Calculated properties

r²SCAN+rVV10 run on Sr2SiTe2Se2 (P21/m) finished: atomic volume = 30.2 Å^3/atom
r²SCAN+U run on Y16Mo15SbO48 (P-1) finished: modulus of rigidity = 69 GPa, Young's modulus = 183 GPa
HSE06+D3 run on Hg3GeO2F6 (P-3m1) finished: calculated smallest valence-to-conduction band separation at the same k-point = 3.59 eV, calculated band gap including spin-orbit coupling = 3.46 eV, ρ = 6.90 g/cc, energy relative to the most stable decomposition products = -75 meV/atom
QSGW with the vertex run on Zn2GeSe4 (I-42m) finished: bandgap Eg (QSGW + vertex) = 3.14 eV, minimum vertical gap Eg,dir at the vertex-corrected QSGW level = 3.14 eV
r²SCAN+rVV10 run on Tm2TeS2 (Immm) finished: modulus of rigidity = 29 GPa, Young's modulus = 74 GPa
a search for surface states (r²SCAN) run on Cd2GeO4 (Pnma), face: (1 0 0), atoms: as cut finished: calculated surface bandgap Eg = 1.48 eV
r2SCAN run on K6Ti2O7 (P21/c), (10-2) surface finished: E_vac − E_VBM = 3.92 eV
r2SCAN run on Sc5O2 (C2/m) finished: atomic volume = 16.8 Å^3/atom
r²SCAN, against HSE06's band edges run on ordered Cd0.5Zn0.5S (P-4m2), Li dopant on a Zn site (Li(Zn)) finished: donor ionization energy = 2.28 eV, deepest defect transition level, from the nearer of the VBM and CBM = 0.26 eV, acceptor level position above Ev = 0.26 eV
r2SCAN run on LaGd3Mo6O24 (P1) finished: incompressibility = 65 GPa
LDA run on β-Mn-type Mo3Al2C finished: ρ = 7.54 g/cc, energy relative to the most stable decomposition products = 59 meV/atom, D(EF) = 0.63 per eV per atom
r2SCAN run on ScNbN2 (P63/mmc), elements: metals finished: ΔE for the lowest-energy site swap of two unlike atoms = 2.14 eV